Calculated properties

[LDA on r2SCAN+rVV10 geometries] shorted metal-ferroelectric-metal structure of Pca2_1 Hf0.5Zr0.5O2(001) with Ti-terminated TiN(111) as top and bottom electrodes, 8 cation planes thick, ordered alloy, rock-salt TiN strained to fit the film, abrupt single-domain model, polarization counted from cubic fluorite, with La in place of all the outermost cations and 1/2 O removed for each outermost cation at its top interface, polarized away from the top interface (remark: not checked against measurements; the film became distorted at an interface; the reference film became distorted at an interface): shift in the top-electrode electron injection barrier, referenced to the stoichiometric interface = 0.78 eV
[r2SCAN molecular dynamics] (101) surface of α-cristobalite SiO2 bearing 4.9 single silanols per nm², with 0.6 HCl per nm² added, recoil ejection of SiCl from the surface, single trajectory, recoil energy 41.5 eV, whole SiCl group kicked along the outward surface normal, 3 Si–O bonds to the surface, group's Si atom 3.51 Å below the topmost atom, 1.63 nm² cell, 0 K: SiCl displacement along the outward normal at t = 4.82 fs = 0.53 Å, SiCl displacement along the outward normal at t = 9.72 fs = 1.05 Å, SiCl displacement along the outward normal at t = 14.73 fs = 1.53 Å, SiCl displacement along the outward normal at t = 20.75 fs = 2.06 Å, SiCl displacement along the outward normal at t = 26.05 fs = 2.51 Å, SiCl displacement along the outward normal at t = 32.43 fs = 3.03 Å
[HSE06] m-zirconia, substitutional Y on the Zr site, charge +1, spin 1, about C1 symmetry, nucleus: Zr with 7 O at 2.09 to 2.17 Å, 2.17 Å from the atom with the most spin (remark: a lower, rearranged state exists): ∫(ρ↑ − ρ↓) dV over the atom's Voronoi cell = -0.035 electrons, s-orbital spin population in the atom's PAW sphere = -0.005 electrons, N_p↑ − N_p↓ in the atom's PAW sphere = -0.002 electrons, N_d↑ − N_d↓ in the atom's PAW sphere = -0.026 electrons
[r2SCAN on HSE06 geometries] beta-silicon nitride in P63/m, substitutional Nb on the Si site, charge 0, spin 1/2, about Cs symmetry, nucleus: N with 2 Si at 1.69 to 1.70 Å and 1 Nb at 1.95 Å, 1.95 Å from the atom with the most spin: ¹⁴N nuclear quadrupole coupling constant = 0.96 MHz, ∫(ρ↑ − ρ↓) dV over the atom's Voronoi cell = 0.030 electrons
[DD-r2SCAN + one-dimensional multiphonon theory with HSE06 coupling] gallium arsenide, vacant As site paired with substitutional N on the As site, μ_tot(q = +1) = 0 μB, μ_tot(q = 0) = 1 μB (remark: one charge is never the lowest (negative U); such values missed their lab check badly, and real capture can be far faster): hole capture cross-section σ_p at 300 K via direct multiphonon emission, defect charge q = 0 before capture = 1.7e-15 cm²
[PBEsol] Ag2Ca in Imma (remark: not checked against measurements): λ_e-ph = 0.178, transport e-ph coupling strength in the a direction, λ_tr,a = 0.159, transport e-ph coupling strength in the b direction, λ_tr,b = 0.191, transport EPC constant λ_tr (c axis) = 0.164, Allen-Dynes logarithmic average phonon frequency = 8.93 meV
[G0W0@ωB97X-D3(BJ)//ωB97X-D3(BJ)] gaseous Cu(acac), name: (acetylacetonato)copper (remark: not checked against measurements): vertical ionization energy from occupied level 1 (counted from the HOMO, degenerate levels as one) = 8.1 eV, vertical ionization energy from occupied level 2 (counted from the HOMO, degenerate levels as one) = 8.5 eV, vertical ionization energy from occupied level 3 (counted from the HOMO, degenerate levels as one) = 9.2 eV, vertical ionization energy from occupied level 4 (counted from the HOMO, degenerate levels as one) = 9.4 eV, vertical ionization energy from occupied level 5 (counted from the HOMO, degenerate levels as one) = 9.7 eV, vertical ionization energy from occupied level 6 (counted from the HOMO, degenerate levels as one) = 10.9 eV
[PBEsol on rescaled r2SCAN geometries (VASP)] cadmium selenide in P63mc, S on Se's site at the I2 stacking fault on (0001), charge state 0 (remark: not checked against measurements): segregation energy at the site closest to the fault plane (negative = bound) = 0.005 eV, minimum segregation energy among sites near the fault, negative if attractive = 0.001 eV
[HSE06] orthorhombic tantalum(V) nitride, Ag at an interstitial site, using elemental reference phases for the atomic chemical potentials (remark: a lower state may be missing; not checked against measurements): defect formation energy with E_F halfway between the VBM and CBM = 0.94 eV, most stable charge state with the Fermi level at midgap = 1 e, charge-state +3 formation energy (E_F at the VB maximum) = -0.30 eV, charge-state +1 formation energy (E_F at the VB maximum) = -0.20 eV
[r2SCAN] Mg at the coincidence interface of Ru(0001) with bcc Ta(110), most open Ru site substituted, 1 solute/0.76 nm², supercell of 6:5 surface cells, relative rotation 19.5°, strain in Ta 0.2% and -1.8% (remark: not checked against measurements; an idealized interface, with no sites tried inside the Ta): ΔE_seg (bulk Ru substitutional reference, negative = exothermic segregation) = -0.20 eV
[RPBE] Rh at the bcc Mo Σ3(110) twist grain boundary, 1 solute atom per 0.84 nm² (remark: only its sign in r2SCAN was checked against measurements): free-surface minus interface segregation energy per solute atom (Rice-Wang, negative = embrittling), with the most stable site on either fracture surface = -0.46 eV
[ωB97M-V//ωB97X-D3(BJ)] the gas-phase ligand exchange TaH2I3 + AlH3 → TaH3I2 + AlH2I (remark: not checked against measurements; the saddle lies below the separated products): enthalpy of the singlet transition state relative to the separated reactants at 298 K = -112.6 kJ/mol
[PBEsol + non-self-consistent spin-orbit coupling on rescaled r2SCAN geometries] triniobium aluminide in Pm-3n, free-standing 1.09 nm thick (111) film, 15 atomic planes, both outermost planes Al, [1-21] transport at 300 K (remark: not checked against measurements): ballistic conductance per width G/W at -0.2 eV relative to the Fermi level = 3.89 G₀/nm, ballistic conductance per width G/W at -0.1 eV relative to the Fermi level = 3.62 G₀/nm, ballistic conductance per width G/W at +0.1 eV relative to the Fermi level = 2.49 G₀/nm, ballistic conductance per width G/W at +0.2 eV relative to the Fermi level = 2.49 G₀/nm
[DD-r2SCAN] silicon, C at an interstitial site paired with a substitutional Te atom, μ_tot(q = +2) = 0 μB, μ_tot(q = +1) = 1 μB (remark: such values missed their lab check): reorganisation energy λ for q = +2, starting at the q = +1 equilibrium geometry = 0.63 eV, S_HR in charge state +2, from the geometry of charge state +1 = 21, effective phonon energy ħΩ in charge state +2, along the +2/+1 configuration coordinate = 30 meV, reorganisation energy λ for q = +1, starting at the q = +2 equilibrium geometry = 0.33 eV, S_HR in charge state +1, from the geometry of charge state +2 = 11, effective phonon energy ħΩ in charge state +1, along the +2/+1 configuration coordinate = 28 meV
[ωB97X-D3(BJ)] the gas-phase abstraction SnCl2 + GeH3 → SnCl + GeH3Cl: Sn–Cl interatomic distance for the bond that reacts in the first reactant = 2.35 Å, first-reactant Mayer bond order for the Sn–Cl bond that undergoes reaction = 1.01, Sn Hirshfeld charge (first reactant) = 0.49 e
[r2SCAN+rVV10] Zn-Hf co-doped wurtzite Al0.67Sc0.33N with 4.17% Zn and 4.17% Hf on the cation sites, unstressed, one Al28Sc16Hf2Zn2N48 SQS, uniform polarity inversion across the flat-layer hexagonal state: cell volume per cation at the saddle point = 22.50 Å³, c/a ratio in the transition-state geometry = 1.290, calculated band-gap energy (at the transition state) = 1.93 eV
[optB88-vdW//rev-vdW-DF2] reaction Ni(PF3)* → Ni* + PF3* on Ni-terminated δ-Ni2Si(100) (axes b < a < c) precovered with 8.6 SiCl per nm², surface cell area 1.05 nm² (remark: this method puts whole depositions too far uphill; the layer rearranges into a higher form than its reference, and a lower one may exist; the layer rearranges into a lower form than its reference; the layer has a lower arrangement that the search missed): energy change of the surface reaction, each species adsorbed on its own = -0.32 eV
[transition-state theory on rev-vdW-DF2//r2SCAN+rVV10] bare Al(111), reaction Pt(MeCp)Me3 → Pt(MeCp)Me2* + Me* (dissociative adsorption), 1.10 nm² cell (remark: r2SCAN+rVV10 missed its lab check on barriers; a barrierless path may exist; a higher saddle may lie on the way; a lower path may exist): base-10 logarithm of the rate constant (s⁻¹) at 100 °C, with the adsorbed state as the initial state = 10.7, base-10 logarithm of the rate constant (s⁻¹) at 200 °C, with the adsorbed state as the initial state = 11.2, base-10 logarithm of the rate constant (s⁻¹) at 300 °C, with the adsorbed state as the initial state = 11.6, base-10 logarithm of the rate constant (s⁻¹) at 400 °C, with the adsorbed state as the initial state = 11.9
[r2SCAN] InSb (F-43m) with Ge replacing 6.25% of the Sb atoms (9.0×10²⁰ cm⁻³), periodic dopant array, charge state q = 0, cell fixed to the undoped r2SCAN+rVV10 lattice, no SOC (remark: not checked against measurements): number of free holes per dopant atom = 1
[optB88-vdW//rev-vdW-DF2] H transfer to the surface (SiH4* → SiH3* + H*) on the Si-terminated (112) slab of tetragonal WSi2 with a preadsorbed Br layer of 6.4 atoms nm⁻², surface cell area 1.24 nm² (remark: the same calculation in rev-vdW-DF2 missed its lab check on clean surfaces' barriers; the layer has a lower arrangement that the search missed; the surface itself rearranges): E_TS − E(gas-phase reactant) = 0.54 eV
[HSE06 on r2SCAN+rVV10 geometries] monoclinic P21/c HfO2 with 6.25% cation-site Na doping and 4.69% of O sites vacant for charge compensation, fully relaxed, single Hf30Na2O61 SQS (remark: not checked against measurements): calculated band-gap energy (counting any defect levels) = 5.23 eV
[r2SCAN on HSE06 geometries] carbon in Fd-3m, substitutional Sn atom paired with a substitutional B atom, charge 0, spin 1/2, about C3v symmetry, nucleus: C with 1 B at 1.54 Å, 3 C at 1.54 to 1.55 Å and 1 Sn at 2.56 Å, 1.54 Å from the atom with the most spin, mean of 3 alike (remark: in a test radical the isotropic part was over 25% off the all-electron value): carbon-13 contact hyperfine coupling = -5.78 MHz, dipolar part of the ¹³C hyperfine interaction, (A∥ − A_iso)/2 = 4.24 MHz
[r2SCAN] ordered Ga0.75Al0.25P in P-43m, substitutional K on the Ga site, alloy with an ordered atomic arrangement: Q_Bader(K), q = 0 = 0.73 e, Q_Bader(K), q = -1 = 0.72 e, Q_Bader(K), q = -2 = 0.72 e
[CCSD(T)//ωB97X-D3(BJ)] the gas-phase ion-pair formation e⁻ + GaMe2Ph → GaMePh⁺ + CH3⁻ + e⁻ (remark: not checked against measurements): thermochemical onset at 0 K = 9.14 eV
[r2SCAN+rVV10] amorphous InGaZnO4 with 6.9 OH/nm², band of the bend of OH bonded to Ga (the higher in wavenumber of 2 such; one mode per cell) at the reacting site before the step O-H* + O-AlCl2* → (O)2AlCl* + HCl (earlier: AlCl3 monomer binds at O-H and loses Cl as HCl), cell area 1.2 nm² (remark: such values missed their lab check in r2SCAN+rVV10; one small patch, and a learned potential made the glass; other bonds also changed, which the equation doesn't show): harmonic frequency = 876 cm^-1, harmonic wavenumber ν̃ of the deuterated analogue (D instead of H) = 634 cm^-1
[r2SCAN + harmonic transition-state theory] an O vacancy near the interface of SiO2 on Si0.75Ge0.25(110) strained to Si, 0.1 Å into the Si0.75Ge0.25 from interface 1, total charge 0, reaction: Si-Si + H2 → Si-H + H-Si (remark: one path at one site in one model; only H's modes are counted; no tunnelling; not checked against measurements): forward-rate isotope ratio, H over D, at T = 125 °C = 1.9, forward-rate isotope ratio, H over D, at T = 400 °C = 2.0, reverse-rate isotope ratio, H over D, at T = 125 °C = 2.2, reverse-rate isotope ratio, H over D, at T = 400 °C = 1.8
[optB88-vdW//rev-vdW-DF2] Al(acac) adsorbed on Al-terminated Ni2Al3(10-11), acac: acetylacetonate (remark: the same calculation in rev-vdW-DF2 missed its lab check): formation energy relative to Al(s), CH4(g), H2O(g) and H2(g) = 1.93 eV
[rev-vdW-DF2] Co/Si-terminated CoSi2(110): SiI3OC(CH3)(CHC(CH3)(O))* -> SiI2OC(CH3)(CHC(CH3)(O))* + I* (remark: not checked against measurements; a lower, chelated state may have been missed): energy change of the surface reaction, each species adsorbed on its own = -1.48 eV
[rev-vdW-DF2] otherwise clean Si0.75Ge0.25(001)-2×1, band of the Si-H stretch of SiH bonded to three Si (one mode per cell) at the reacting site before the step Cl* + H* → HCl(g) (at the two atoms of one dimer (Si-Cl and Si-H)), cell area 2.4 nm²: ⟨d⟩ of the stretching bonds = 1.503 Å
[r2SCAN ΔSCF] monoclinic gallium oxide, substitutional Zn on the Ga site paired with substitutional Ti on the Ga site, charge 0, on the Ga site with 6 O at 1.94 to 2.07 Å, atom: Ti with 6 O at 1.82 to 2.15 Å, part of the defect (remark: such values missed their lab check, which had only other elements): ΔE_B(Ti 2p) relative to Ti_Ga (q = +1) = -0.59 eV, Ti 2p initial-state CLS vs. Ti_Ga (q = +1) = -0.61 eV, final-state screening term in ΔE_B(Ti 2p) relative to Ti_Ga(q = +1) = 0.02 eV
[PBEsol on r2SCAN geometries] iridium monosilicide in Pnma, substitutional Al on the Si site, rich limits from the elemental reference phases or the onset of spontaneous vacancy formation, neglecting secondary compound phases (remark: not checked against measurements): heat of solution of bulk aluminum at the Ir-rich limit = -1.11 eV, heat of solution of bulk aluminum at the Si-rich limit = 0.35 eV
[r2SCAN] 4H-silicon carbide in P63mc, substitutional vanadium on the Si site paired with substitutional Mg on the Si site, 4H polytype, charge 0, Cs symmetry, local vibrational mode: the 3rd highest of 3, mostly of atoms other than the defect's Mg, in a phonon gap: fractional contribution to the mode kinetic energy from a C neighbour 2.13 Å away from the Mg of the defect = 0.56, mode kinetic energy fraction on the top contributor of 3 nearby Si atoms = 0.08, mode kinetic energy fraction on the 2nd-largest contributor of 3 nearby Si atoms = 0.07, fractional contribution of a nearby silicon atom to the kinetic energy of the mode (3rd highest of 3 such contributions) = 0.06, fractional contribution to the mode kinetic energy from a C neighbour 2.14 Å away from the Mg of the defect = 0.04, fraction of the mode's kinetic energy localized on the defect's Mg atom = 0.03